Calculated properties

When acid hydrolysis of the Ge–O bond in the GeO2 cluster model Ge(OH)2F-OGe(OH)3 by aqueous H3O⁺ (3 extra explicit H2O, [etchant] = 1 M, associative pathway) is calculated with PBE0-D3(BJ)/SMD//B3LYP-D4 (remark: this method missed its lab check; probably too high, as the hydronium must stay beside the bond), the G(TS4) − G(separated reactants) for Ge-O cleavage at 25 °C is 45.9 kJ mol⁻¹ and the G_rel of the product complex (25 °C, reference: infinitely separated reactants) is 27.6 kJ mol⁻¹. When CH3C(C)CC(CH3)CO adsorbed on the Ru(10-11) surface is calculated with optB88-vdW//rev-vdW-DF2 (remark: the same calculation in rev-vdW-DF2 missed its lab check), the formation energy w.r.t. CH4(g) + H2O(g) + H2(g) is 5.12 eV.